With optB88-vdW//rev-vdW-DF2, we obtain for Ru(CH$_2$CHCHCH$_2$)(ad) + O(ad) → Ru(ad) + CH$_2$CHCHCH$_2$O(ad) on Ru(10-15) (remark: the same calculation in rev-vdW-DF2 missed its lab check; an earlier saddle may be higher) an activation barrier from reactants adsorbed at infinite separation of 2.29 eV.
Calculations on the reaction N2H4* + F* → NH2NH* + HF* on Mo(110) precovered with 7.1 F per nm² (1.12 nm² cell) with r2SCAN+rVV10//rev-vdW-DF2 (remark: the same calculation in rev-vdW-DF2 missed its lab check on clean surfaces' barriers; the layer rearranges into a higher form than its reference, and a lower one may exist) yield an activation barrier from reactants adsorbed at infinite separation of 0.75 eV and a transition-state energy relative to that on the clean surface, both referenced to the gas phase of -0.09 eV.